[rev-vdW-DF2] (2×1)-reconstructed Si(100) surface with each dimer capped by one OH and one H and all OH on the same side of the row, band of the bend of OH bonded to Si (3 modes per cell) at the reacting site before the step O-H* + HfCl4 → O-HfCl3* + HCl, in-plane cell area of 1.2 nm² (remark: not checked against measurements): I_IR per cell (E ⊥ surface) = 85 km/mol
[GGA-PBEsol] α-cristobalite SiO₂(101) slab bearing 4.9 single silanols (≡Si-OH) per square nanometer of surface, band of the bend of OH bonded to Si (the highest in wavenumber of 3 such; one mode per cell) at the reacting site after the step O-H* + SiMe2(NMe2)2 → O-SiMe(NMe2)2* + CH4, in-plane cell area of 1.6 nm² (remark: not checked against measurements; the product may have lower forms): I_IR per cell (E ⊥ surface) = 74 km/mol